CuHg2AlSe4 (space group I-4, #82)
functional: SCAN
atomic volume: 25.0 Å^3/atom

Cu2MoSe4 (space group P-42m, #111)
functional: rev-vdW-DF2
atomic volume: 23.6 Å^3/atom